{"compound": "(100)-oriented LaPdAuGe2 surface", "space_group": "#129", "system": "slab thickness = 8.8 Å", "method": "N12", "remark": "doubtful: it includes the strain energy of another functional's geometry", "surface energy [J/m2]": 1.1}
{"compound": "C40 tungsten silicide", "system": "As_{Si} defect, 1 out of 18", "method": "HSE", "calculated gap between filled and empty levels [eV]": 0.000, "calculated widest gap near the Fermi level [eV]": 0.218, "measured": "WSi2 (hexagonal, P6222): band gap 0.4 eV (film, from temperature dependence of resistivity, resistivity versus temperature)"}
{"compound": "(001)-oriented ScIrO4 surface", "space_group": "#14", "system": "slab thickness = 10.5 Å", "method": "WC", "density of states within about 0.2 eV of the Fermi level [states/eV per atom]": 0.634}
{"compound": "(100)-oriented BaCu2Si surface", "space_group": "#59", "system": "slab thickness = 6.2 Å", "method": "GGA-PBEsol", "surface energy [J/m2]": 1.0}
{"compound": "Sr6Se2TeS3", "space_group": "Cm", "method": "HSE", "volume [Å³/atom]": 30}
{"compound": "Bi4Sb2SeTe8", "system": "Vac_{Bi}⁰ defect (next to 2 Se and 4 Te) in a sheet, vs. pure elements, 30 atoms/cell", "method": "r²SCAN", "remark": "doubtful: the cell, or its vacuum, may be too small for this result", "defect formation energy [eV]": 1.9}
{"compound": "BaZnAl3", "system": "(100) film, about 13 Å thick, with Cd for the outermost Zn", "method": "optB88-vdW", "remark": "doubtful", "density of states within about 0.2 eV of the Fermi level [states/eV per atom]": 0.436}
{"compound": "MoP (molybdenum monophosphide)", "space_group": "#187", "system": "Ru_{Mo} defect, 1 out of 27", "method": "vdW-DF-cx", "remark": "doubtful: it includes the strain energy of another functional's geometry", "substitution energy [eV]": 1.0}
{"compound": "AgNiPd3Sn", "space_group": "R3m", "method": "GGA-PBEsol", "volume [Å³/atom]": 16}
{"compound": "Ti3W5", "space_group": "#12", "system": "Ti_{W}⁰ defect (next to 2 Ti and 6 W), supercell of 24 atoms, under titanium-rich conditions", "method": "SOGGA", "remark": "doubtful: it includes the strain energy of another functional's geometry", "defect formation energy [eV]": 0.1}
{"compound": "ordered Hf0.8Zr0.2Se2", "space_group": "#12", "system": "two-dimensional structure, 2 monolayers", "method": "HSE06+D3", "calculated smallest direct gap [eV]": 1.721}
{"compound": "Rh6CrReAs8", "space_group": "Cm", "method": "GGA-PBEsol", "density [g/cm³]": 9.940, "mean distance to the nearest neighbour [Å]": 2.433, "lattice constant a [Å]": 11.16, "lattice constant b [Å]": 7.120, "lattice constant c [Å]": 8.255, "β of the conventional cell [°]": 132.2}